When Ac2BiIrO8 (space group P-1) is calculated with r2SCAN, the mean electron effective mass is 27.00 electron masses.

We ran r2SCAN on orthorhombic B2 Ca1 Ir2 (space group Fddd, No. 70) and found that its colour CIELAB (L*) is 71, its colour CIELAB (a*) is -1, its colour CIELAB (b*) is -2 and its colour CIELAB (C*) is 2.

We ran HSE06 on trigonal Al1 F6 Mn1 Tl1 (space group P312, No. 149) and found that its theoretical band gap is 5.51 eV.

We ran r2SCAN on Y2Pt3GaGe4 (space group P-4m2) and found that its mean Bader basin volume (Y) is 15.6 Å³, its mean Bader basin volume (Pt) is 23.8 Å³, its mean Bader basin volume (Ga) is 14.9 Å³ and its mean Bader basin volume (Ge) is 16.6 Å³.

We ran r2SCAN on tetragonal C1 Mn1 Sc2 Sn1 (space group P4/mmm, No. 123) and found that its interband ε2 (0.5 eV) is 33, its interband ε2 (0.75 eV) is 33, its interband ε2 (1 eV) is 29, its interband ε2 (1.25 eV) is 29, its interband ε2 (1.5 eV) is 18 and its interband ε2 (2 eV) is 13.

We ran r2SCAN+rVV10 on triclinic C₁₃H₁₀ClNO₃S (space group P1̄, No. 2) and found that its energy above hull is 286 meV/atom, its cohesive energy is 5.06 eV/atom and its density is 1.65 g/cm³.

We ran r2SCAN on KNa4F5 (space group C2/m) and found that its mean electron effective mass is 0.57 electron masses.

When Rh3Ir2 (space group P21/m) is calculated with r2SCAN, the volume is 13.9 Å³ per atom.

When monoclinic Ca3 P6 Si4 (space group P2₁/m, No. 11) is calculated with HSE06, the theoretical band gap is 0.88 eV.

We ran r2SCAN on tetragonal Fe3 Hf1 Ta2 (space group P4/mmm, No. 123) and found that its magnetisation is 0.16 T and its spin polarisation at Fermi level is 7 %.

We ran r2SCAN on orthorhombic In2 P1 Pd8 (space group Immm, No. 71) and found that its volume is 15.9 Å³ per atom.

When BaMgZnS3 (space group Cmcm) is calculated with r2SCAN, the quadrupole coupling size (Mg) is 0.971 MHz, the highest NQR line (Mg) is 0.259 MHz, the field gradient Vzz (Zn) is -3.56 ×10²¹ V/m², the field gradient's asymmetry (Zn) is 0.34, the quadrupole coupling size (Zn) is 10.5 MHz and the highest NQR line (Zn) is 3.08 MHz.